{"formula": "decomposition of surface-bound CH3C(CH)C(CH3)CHO to surface-bound CH3C(C)C(CH3)CHO and hydrogen adatom on Ru(10-15)", "xc": "rev-vdW-DF2", "remark": "this method missed its lab check", "barrier height from the adsorbed reactant to the transition state [eV]": 0.12}
{"formula": "decomposition of surface-bound MoOI2 to surface-bound MoI2 and oxygen adatom on Mo(111)", "xc": "optB88-vdW//rev-vdW-DF2", "remark": "the same calculation in rev-vdW-DF2 missed its lab check; a bond is so stretched that an adsorbate may be little more than its pieces", "barrier height from the adsorbed reactant to the transition state [eV]": 0.69}